Simulation summary

tetragonal Nb3Eu2RbO10 (space group No. 123) by PBE+U => net magnetization 0.9 μB per atom
hexagonal Pb11GaV12Zr2 (space group No. 187) by PBE => net magnetization 0.0 μB per atom
rhombohedral CrScO3 (space group No. 161), moments aligned ferromagnetically by r2SCAN => net magnetization 0.6 μB per atom
tetragonal PtFe6Mn (space group No. 123), under uniaxial strain of +1% in the [110] direction by r2SCAN+rVV10 => net magnetization 2.5 μB per atom
monoclinic Cu2CdMgO4 (space group No. 6), ordered, space group Pm, 62% unlike pairs by HSEsol => net magnetization 0.2 μB per atom
tetragonal TiRuSr2O6 (space group No. 123), P = 8 GPa by r2SCAN (remark: doubtful) => net magnetization 0.2 μB per atom
orthorhombic VHfO4 (space group No. 65), (001) biaxial strain, ε = +1.5% by AM05 => net magnetization 0.2 μB per atom
FeCoPd2 (space group Fm-3m) by PBE => net magnetization 1.4 μB per atom